Computed values

## orthorhombic Ru2Si in Pnma, #62, Ru_Si defect
PBEsol + dilute-defect thermodynamics with r²SCAN vibrations results
remark: not checked against measurements
lg c_d at thermal equilibrium, 400 °C, stoichiometric material, c_d per lattice site: -7.3
lg c_d at thermal equilibrium, 400 °C, +0.2 at.% Ru off stoichiometry, c_d per lattice site: -2.7
lg c_d at thermal equilibrium, 400 °C, +0.2 at.% Si off stoichiometry, c_d per lattice site: -12.0

## CH2C(ads) → CH2(ads) + C(ads) on Si-terminated TaSi2(10-12)
rev-vdW-DF2 results
remark: this method missed its lab check
energy barrier for the surface reaction from the adsorbed initial state: 1.12 eV

## adsorbate-free Ru(0001), surface Ru atom (bonded to 9 Ru, and to N of the adsorbate; 0.1 Å above the adsorbate-free surface's top heavy atom; one of 2 alike) beside intact adsorbed Ti(NMe2)4, areal coverage of 0.99 per square nanometer
r²SCAN on r²SCAN+rVV10 geometries results
Bader charge on Ru in the ground state: 0.02 e
net Bader charge of the core-ionized ruthenium atom, core-hole charge included: -0.25 e

## clean molybdenum (110) surface, reaction Mo(NtBu)2(NMe2)2 → Mo(NtBu)2(NMe2)* + NMe2* (Mo(NtBu)2(NMe2)2 = bis(tert-butylimido)bis(dimethylamido)molybdenum) at a full inhibitor layer of 3-hexyne (bound by hexyne → C6H9* + ½ H2; 3.3 per nm²), less one molecule per cell,, 1.54 nm² supercell, gas pressure 10 Pa
transition-state theory on rev-vdW-DF2//r²SCAN+rVV10 results
remark: not checked against measurements; a product has no bond to the surface, and might desorb; from a constrained structure, not a true saddle; with estimated vibrations
log10(k_−1/s⁻¹) for the reverse step at 250 °C: -8.6

## amorphous InGaZnO4 with a low mass density of 5.24 g cm⁻³, O atom (neighbours Ga at 1.86 Å (which has 4 O), Zn at 1.95 Å (4 O), In at 2.11 Å (5 O)), undefected host, quenched structure no. 1, broadening width 1 eV, energies corrected to reproduce the experimental peak in ZnO
LAK with a full core hole on r²SCAN geometries results
remark: such values missed their lab check; a learned potential made the glass
O K-edge absorption threshold (taken at a cross-section of 0.25 Mb): 531.65 eV
normalized first moment of the O K-edge XAS spectrum over 528–548 eV: 538.41 eV
O K-edge NEXAFS peak position (1st of 3): 533.9 eV
position of the 2nd of 3 oxygen K-edge absorption peaks: 535.8 eV
O K-edge photoabsorption peak location (no. 3 of 3): 544.9 eV

## a-SiO2 (4.1 OH/nm²), reaction [C4H12NSi]* + Ru(cymene)(chd) → [C4H12NSi]Ru(cymene)* + chd (Ru(cymene)(chd) = (1,3-cyclohexadiene)(p-cymene)ruthenium) at a full inhibitor layer of bis(dimethylamino)dimethylsilane (bound by SiMe2(NMe2)2 + H* → SiC4H12N* + C2H7N; 2.1 per nm²), less one molecule per cell,, 1.45 nm² supercell, gas pressure 10 Pa
transition-state theory on rev-vdW-DF2//r²SCAN+rVV10 results
remark: not checked against measurements; from a constrained structure, not a true saddle; one patch of a glass that a learned potential made; other bonds change too; the reference layer relaxed to a lower form; the separated products may be too high; the slab has a lower form; the true top may be higher; with estimated vibrations
base-10 logarithm of the per-site net rate in s⁻¹ at 150 °C, assuming no competing reactions: -25.7
base-10 logarithm of the per-site net rate in s⁻¹ at 250 °C, assuming no competing reactions: -21.4
base-10 logarithm of the per-site net rate in s⁻¹ at 350 °C, assuming no competing reactions: -18.5

## a-HfO2 (6.7 OH/nm²), reaction O-[C3H9Si]* + MoCl5 → O-MoCl4* + [C3H9Si]Cl at a full inhibitor layer of (dimethylamino)trimethylsilane (bound by SiMe3(NMe2) + H* → SiC3H9* + C2H7N; 2.5 per nm²), lateral cell area: 1.19 nm²
HSE06-D3(BJ)//r²SCAN+rVV10 results
remark: not checked against measurements; one patch of a glass that a learned potential made; other bonds change too
energy change of reaction from isolated reactants to adsorbed products: -1.88 eV
reaction energy to the fully separated products, referenced to the separated reactants: -1.24 eV

## Rh in place of one Mo atom 3.1 Å below the Si-terminated tetragonal MoSi2(112) surface
r²SCAN+rVV10 on rescaled rev-vdW-DF2 geometries results
remark: the same calculation in rev-vdW-DF2 missed its lab check on pure metals
substitutional energy of Rh at the Mo site (μ_Rh and μ_Mo from the pure solids): 0.31 eV
ΔE_seg (this site minus the equivalent site at 5.0 Å depth): -0.30 eV